CO on Se's site in free-standing monolayer InSe
functional: r2SCAN+rVV10+SOC
remark: the same atoms are lower as another defect; such values missed their lab check
transition level above valence band (+1/0): 0.62 eV
transition level below conduction band (+1/0): 1.42 eV
transition level relative to the vacuum level (+1/0): -5.62 eV
transition level above valence band (0/-1): 1.88 eV
transition level below conduction band (0/-1): 0.16 eV
transition level relative to the vacuum level (0/-1): -4.36 eV

beta-N4Si3, interstitial zinc (Zn_i)
functional: G₀W₀@r2SCAN + r2SCAN relaxation energies
remark: a lower state may be missing; the host's gap may be too narrow; not converged with the cell's size; not checked against measurements
transition level above valence band (+2/+1): 2.77 eV
transition level above valence band (+1/0): 3.30 eV
transition level above valence band (0/-2): 5.62 eV

Ru interstitial in a-Zr2Al2O7, mean of per-cell minimum-energy sites
functional: DFT-r2SCAN
remark: not checked against measurements; a learned potential made the glass
transition level above valence band (+4/+3): 1.04 eV
transition level above valence band (+3/+2): 1.79 eV
transition level above valence band (+2/0): 2.47 eV
transition level above valence band (0/-1): 3.69 eV

interstitial N inside the layer in free-standing monolayer ZrNCl (β)
functional: dielectric-dependent range-separated hybrid r2SCAN
remark: one charge is never the lowest in HSE06 (negative U); such values missed their lab check
transition level above valence band (+1/0): 1.90 eV
transition level below conduction band (+1/0): 1.98 eV
transition level relative to the vacuum level (+1/0): -6.07 eV
transition level above valence band (0/-1): 2.02 eV
transition level below conduction band (0/-1): 1.86 eV
transition level relative to the vacuum level (0/-1): -5.95 eV

corundum (Al2O3), interstitial cobalt (Co_i), net spin moment: 0 μB for charge -1, 1 μB for charge -2
functional: HISS
remark: this method missed its lab check
transition level above valence band (-1/-2): 8.51 eV
transition level below conduction band (-1/-2): 0.94 eV

MgO [Fm-3m], interstitial Al
functional: DD-RSH-CAM + a hydrogenic model with r2SCAN's band mass
remark: a lower state may be missing; the host's gap may be too wide; this method missed its lab check
transition level above valence band (+1/0): 8.47 eV
transition level below conduction band (+1/0): 0.05 eV

tetragonal PbTiO3 [P4mm], Ga on Pb's site
functional: r2SCAN with HSE06 band edges
remark: the host's gap is unsure; this method missed its lab check
transition level above valence band (+1/-1): 2.05 eV
transition level below conduction band (+1/-1): 1.00 eV

zinc-blende SeZn [F-43m, No. 216], germanium-for-selenium substitution (Ge_Se)
functional: DD-RSH-CAM
transition level above valence band (+2/0): 1.06 eV
transition level below conduction band (+2/0): 2.02 eV
transition level above valence band (0/-1): 1.82 eV
transition level below conduction band (0/-1): 1.26 eV
transition level above valence band (-1/-2): 2.45 eV
transition level below conduction band (-1/-2): 0.63 eV

an extra Co atom in hydrogenated amorphous silicon carbide (SiC:H) with 42% H, mean over cells' lowest sites
functional: r2SCAN+rVV10 on r2SCAN geometries
remark: not checked against measurements; the glass is a bond-switching model; charge or spin leaves the guest in some cells; inside a band
transition level above valence band (+2/+1): -0.33 eV

ZrO2 [P42/nmc], interstitial Mg
functional: DFT-HSE06
remark: a lower state may be missing; the host's gap may be too narrow; this method missed its lab check
transition level above valence band (+2/+1): 5.26 eV
transition level below conduction band (+2/+1): 0.47 eV

α-quartz O2Si, interstitial carbon (C_i), net spin moment: 0 μB for charge +2, 1 μB for charge +1
functional: DFT-r2SCAN
remark: the same atoms are lower as another defect; one charge is never the lowest (negative U); this method missed its lab check
transition level above valence band (+2/+1): 2.02 eV
transition level below conduction band (+2/+1): 4.58 eV

single W interstitial in the interior of a freestanding, 4% biaxially tensile-strained 2H-WS2 monolayer
functional: r2SCAN+rVV10+SOC
remark: such values missed their lab check
transition level above valence band (+1/0): -0.13 eV
transition level below conduction band (+1/0): 1.12 eV
transition level relative to the vacuum level (+1/0): -5.81 eV